Simulation summary

When ZnBe2Se3(1 0 1) (Cc, No. 9) is calculated with r2SCAN+rVV10, the surface energy is 0.64 J/m2. We ran r2SCAN+rVV10 on Ga3AsTeSe2(0 0 1) (Cm, No. 8) and found that its surface energy is 0.59 J/m2. We ran r2SCAN+rVV10 on the (211) surface of La3Te4 (I-43d) and found that its surface energy is 0.66 J/m2. When the (011) surface of Ti4InN2 (Cmcm) is calculated with DFT-r2SCAN, the surface energy is 1.82 J/m2. We ran DFT-r2SCAN on the (001) surface of NiAu (P4/nmm) and found that its surface energy is 0.95 J/m2. When SrZnOSe(11-20) (P6_3mc, No. 186) is calculated with DFT-r2SCAN, the surface energy is 0.65 J/m2. When the (010) surface of MgCd2O3 (Cmc21) is calculated with DFT-r2SCAN, the surface energy is 1.09 J/m2. When Zr5BN4(10-17) (R-3m, No. 166) is calculated with DFT-r2SCAN, the surface energy is 1.82 J/m2. We ran DFT-r2SCAN on Nb4ZnSi(2 1 0) (P4/mcc, No. 124) and found that its surface energy is 2.62 J/m2. We ran DFT-r2SCAN on V2FeSi(0 1 1) (Ama2, No. 40) and found that its surface energy is 2.42 J/m2. We ran DFT-r2SCAN on the (101) surface of RbNa2SbSe4 (I-42m) and found that its surface energy is 0.27 J/m2. We ran r2SCAN+rVV10 on ordered Pb9Zr0.5Ti0.5O11(1 0 0) (I4, No. 79) and found that its surface energy is 0.65 J/m2. We ran r2SCAN+rVV10 on the (01-18) surface of CuPt-ordered InGaP2 (R3m) and found that its surface energy is 0.89 J/m2. We ran DFT-r2SCAN on the (101) surface of LiBiO2 (Pbcm) and found that its surface energy is 0.17 J/m2. When the (010) surface of Ca2MgWO6 (P21/c) is calculated with DFT-r2SCAN, the surface energy is 1.23 J/m2. We ran DFT-r2SCAN on CuHg12Cd11O24(1 0 -1) (C2/m, No. 12) and found that its surface energy is 0.72 J/m2. We ran r2SCAN+rVV10 on PbSn3(2 1 0) (P-4m2, No. 115) and found that its surface energy is 0.66 J/m2. When CuGaTeSe(1 1 0) (Cc, No. 9) is calculated with DFT-r2SCAN, the surface energy is 0.43 J/m2. When the (1-10) surface of AgHg7In32Se24 (P1) is calculated with r2SCAN+rVV10, the surface energy is 0.43 J/m2. We ran r2SCAN+rVV10 on Sr3Ag2Sn3(0 0 1) (Cmcm, No. 63) and found that its surface energy is 0.76 J/m2. When ScPd6Sn(2 0 1) (P4/mmm, No. 123) is calculated with DFT-r2SCAN, the surface energy is 1.44 J/m2. When YRh3(0001) (P6_3/mmc, No. 194) is calculated with r2SCAN+rVV10, the surface energy is 2.25 J/m2. When the (131) surface of Bi3AsTe2 (C2/c) is calculated with r2SCAN+rVV10, the surface energy is 0.32 J/m2. We ran DFT-r2SCAN on NaInS2(10-17) (R-3m, No. 166) and found that its surface energy is 0.43 J/m2. We ran DFT-r2SCAN on ThFe2SiC(1 1 2) (Cmcm, No. 63) and found that its surface energy is 1.65 J/m2. When the (110) surface of IrCdIn (Pmmm) is calculated with DFT-r2SCAN, the surface energy is 1.21 J/m2. When YHf2N3(10-13) (P-3m1, No. 164) is calculated with DFT-PBEsol, the surface energy is 1.86 J/m2. We ran r2SCAN+rVV10 on K2SnSe3(0 0 1) (P-1, No. 2) and found that its surface energy is 0.27 J/m2. When CaYAlO4(10-14) (R3m, No. 160) is calculated with DFT-r2SCAN (remark: may be polar), the surface energy is 0.97 J/m2. When NiZn4(1 2 1) (I4/m, No. 87) (NM calculation) is calculated with DFT-r2SCAN, the surface energy is 1.05 J/m2. When CNSOF5(2 1 0) (Pnma, No. 62) is calculated with r2SCAN+rVV10, the surface energy is 0.12 J/m2. When La16TiPd15Sb32(0 0 1) (I-42m, No. 121) is calculated with r2SCAN+rVV10, the surface energy is 0.90 J/m2.